DFT results

[PBEsol ΔSCF on r2SCAN+rVV10 geometries] clean C54 TiSi2(001) surface, N atom (bonded to 2 C and Hf; one of 2 alike) of intact adsorbed Hf(NMe2)4, areal coverage of 0.64 per square nanometer (remark: its lab check passed, but had no case like this; the thin slab distorts; the surface is metastable, as it has a lower form): binding energy of the N 1s photoemission line (zero at the Fermi level, calibrated using one measured line) = 398.38 eV
[r2SCAN ΔSCF on r2SCAN+rVV10 geometries] α-cristobalite SiO2(101) with a surface NH2 density of 4.9 nm⁻², surface N atom (bonded to 2 H and Si, and to Hf of the adsorbate; donating an H bond to N; 0.4 Å below the adsorbate-free surface's top heavy atom) beside the adsorbed product of the step N-H* + Hf(NEtMe)4 → N-Hf(NEtMe)3* + HNEtMe, areal coverage of 0.61 per square nanometer (remark: its lab check passed, but had no case like this; one of several forms of this termination; the surface is metastable, as it has a lower form; the product may have lower forms): N 1s XPS binding energy referred to the vacuum level of the surface before adsorption and calibrated to a single measured peak = 403.30 eV
[HSE06 ΔSCF on r2SCAN+rVV10 geometries] β-Si3N4(0001) slab terminated by 6.0 NH2 and 6.0 NH per square nanometer of surface, surface N atom (bonded to H and Si, and to Ti of the adsorbate; accepting an H bond from N, donating an H bond to N; level with the adsorbate-free surface's top heavy atom) beside the adsorbed product of the step N-Ti(NMe2)3* + NH3 → N-Ti(NH2)(NMe2)2* + HNMe2 (earlier: Ti(NMe2)4 binds at N-H and loses NMe2 as HNMe2), areal coverage of 0.67 per square nanometer (remark: its lab check passed, but had no case like this; the product may have lower forms): N 1s XPS binding energy referred to the vacuum level of the surface before adsorption and calibrated to a single measured peak = 400.49 eV, N 1s binding energy shift relative to the substrate peak = 0.05 eV
[r2SCAN ΔSCF on r2SCAN+rVV10 geometries] hydroxylated α-Al2O3(0001) surface with 15.3 bridging OH groups per nm², N atom (in NH2; bonded to 2 H, and to O of the surface; accepting an H bond from O) of reacted NH (turned into NH2 (with H from the slab, on O)), areal coverage of 0.73 per square nanometer (remark: other products may be lower): N 1s XPS binding energy referred to the vacuum level of the surface before adsorption and calibrated to a single measured peak = 404.53 eV
[r2SCAN ΔSCF on r2SCAN+rVV10 geometries] bare cubic TaN(100), distorted, surface N atom (bonded to 5 Ta, and to Si of the adsorbate; 0.6 Å below the adsorbate-free surface's top heavy atom) beside intact adsorbed SiH4, coverage 0.65 per nm² (remark: its lab check passed, but had no case like this; the thin slab distorts; the surface is metastable, as it has a lower form; the slab is probably too thin, so it may be 0.4 eV off; at best metastable, as a reacted form is lower): binding energy of the N 1s photoemission line (zero at the Fermi level, calibrated using one measured line) = 397.95 eV, N 1s binding energy shift relative to the substrate peak = -0.48 eV, N 1s CLS in the initial-state approximation, relative to the substrate peak = -0.74 eV, N 1s final-state shift vs. the substrate line = 0.26 eV
[PBEsol ΔSCF on r2SCAN+rVV10 geometries] pristine NiAl(110), N atom (bonded to H, and to 2 Al and Ni of the surface) of intact adsorbed NH, areal coverage of 1.08 per square nanometer (remark: its lab check passed, but had no case like this): binding energy of the N 1s photoemission line (zero at the Fermi level, calibrated using one measured line) = 396.99 eV
[r2SCAN ΔSCF on r2SCAN+rVV10 geometries] AlN(10-10) with one NH2 on each surface Al atom and one H on each surface N atom, surface N atom (bonded to 3 Al, and to Al of the adsorbate; 1.7 Å below the adsorbate-free surface's top heavy atom) beside the adsorbed product of the step N-H* + AlMe3 → N-AlMe2* + CH4, areal coverage of 1.08 per square nanometer (remark: its lab check passed, but had no case like this; the product may have lower forms): N 1s XPS binding energy referred to the vacuum level of the surface before adsorption and calibrated to a single measured peak = 400.90 eV, N 1s binding energy shift relative to the substrate peak = 0.04 eV, N 1s CLS in the initial-state approximation, relative to the substrate peak = -0.02 eV, N 1s final-state shift vs. the substrate line = 0.06 eV
[RPBE ΔSCF on r2SCAN+rVV10 geometries] pristine ruthenium (0001) substrate, N atom (bonded to 2 C and Si, and to Ru of the surface; one of 2 alike) of intact adsorbed SiMe2(NMe2)2, areal coverage of 0.99 per square nanometer (remark: its lab check passed, but had no case like this): binding energy of the N 1s photoemission line (zero at the Fermi level, calibrated using one measured line) = 399.71 eV